Compound  Case  Functional  Remark  NQCC C_Q for Ga-71 [MHz]  Electric field gradient asymmetry parameter
a-InGaZnO4 cooled at a rate of 270 × 10¹² K/s  Ga atom (neighbours O at 1.88, 1.95, 1.99 and 1.99 Å; H at 1.68 Å; nearest metal Ga at 2.80 Å; 1.68 Å from the defect) at an O vacancy holding one H (charge -1; as H on metal; the missing O was bonded to 1 In, 1 Ga and 2 Zn; nearest metals Ga at 1.9 Å, In at 2.2 Å, Zn at 2.2 Å, Zn at 2.7 Å and Zn at 3.6 Å)  r²SCAN  such values missed their lab check; a learned potential made the glass; it may ionize in a larger cell; metals trap two of the electrons, and in HSE06 such forms are almost never as stable as charge +1; the sign means little, as η is near 1  -7.7  0.95